Ga3IrTi6 [P2_1/m, no. 11] by r2SCAN -> Ti 3d projected DOS at the Fermi level (states/eV per Ti atom) 0.72, Ir 5d projected DOS at the Fermi level (states/eV per Ir atom) 0.25, Ga 4s projected DOS at the Fermi level (states/eV per Ga atom) 0.014, Ga 4p projected DOS at the Fermi level (states/eV per Ga atom) 0.13
Au3PdBa2 [Pmm2, no. 25] by r2SCAN -> Ba 5d projected DOS at the Fermi level (states/eV per Ba atom) 0.38, Pd 4d projected DOS at the Fermi level (states/eV per Pd atom) 0.21, Au 5d projected DOS at the Fermi level (states/eV per Au atom) 0.058
AgSeO3 [P21/m] by r²SCAN+rVV10 -> Ag 4d projected DOS at the Fermi level (states/eV per Ag atom) 0.63, Se 4p projected DOS at the Fermi level (states/eV per Se atom) 0.13, O 2p projected DOS at the Fermi level (states/eV per O atom) 0.27
Bi2La4AsN2 [C2/m, no. 12] by r²SCAN+rVV10 -> La 5d projected DOS at the Fermi level (states/eV per La atom) 0.087, La 4f projected DOS at the Fermi level (states/eV per La atom) 0.050, Bi 6s projected DOS at the Fermi level (states/eV per Bi atom) 0.007, Bi 6p projected DOS at the Fermi level (states/eV per Bi atom) 0.75, As 4s projected DOS at the Fermi level (states/eV per As atom) 0.001, As 4p projected DOS at the Fermi level (states/eV per As atom) 0.35
InRh4La [F-43m, no. 216] by r2SCAN -> La 5d projected DOS at the Fermi level (states/eV per La atom) 0.61, La 4f projected DOS at the Fermi level (states/eV per La atom) 0.073, Rh 4d projected DOS at the Fermi level (states/eV per Rh atom) 1.37, In 5s projected DOS at the Fermi level (states/eV per In atom) 0.22, In 5p projected DOS at the Fermi level (states/eV per In atom) 0.17
In5CoGd [P4/mmm, no. 123] by r2SCAN -> Gd 5d projected DOS at the Fermi level (states/eV per Gd atom) 0.36, Gd 4f projected DOS at the Fermi level (states/eV per Gd atom) 0.074, Co 3d projected DOS at the Fermi level (states/eV per Co atom) 0.68, In 5s projected DOS at the Fermi level (states/eV per In atom) 0.043, In 5p projected DOS at the Fermi level (states/eV per In atom) 0.18
Mg5Ca [P6/mmm, no. 191] by r2SCAN -> Ca 3d projected DOS at the Fermi level (states/eV per Ca atom) 0.94
InAuMg3 [Pm-3m, no. 221] by r2SCAN -> Au 5d projected DOS at the Fermi level (states/eV per Au atom) 0.049, In 5s projected DOS at the Fermi level (states/eV per In atom) 0.068, In 5p projected DOS at the Fermi level (states/eV per In atom) 0.49
BaAg2P4 [Fddd] by r2SCAN -> Ba 5d projected DOS at the Fermi level (states/eV per Ba atom) 0.074, Ag 4d projected DOS at the Fermi level (states/eV per Ag atom) 0.015, P 3p projected DOS at the Fermi level (states/eV per P atom) 0.080
InZrHf6 [Amm2, no. 38] by r2SCAN -> Hf 5d projected DOS at the Fermi level (states/eV per Hf atom) 0.78, Zr 4d projected DOS at the Fermi level (states/eV per Zr atom) 0.73, In 5s projected DOS at the Fermi level (states/eV per In atom) 0.012, In 5p projected DOS at the Fermi level (states/eV per In atom) 0.27
IrRuNi2 [Cm, no. 8] by r2SCAN -> Ni 3d projected DOS at the Fermi level (states/eV per Ni atom) 0.90, Ru 4d projected DOS at the Fermi level (states/eV per Ru atom) 1.04, Ir 5d projected DOS at the Fermi level (states/eV per Ir atom) 0.74
Ca7Ba6 [R-3m, no. 166] by r2SCAN -> Ba 5d projected DOS at the Fermi level (states/eV per Ba atom) 0.77, Ca 3d projected DOS at the Fermi level (states/eV per Ca atom) 0.34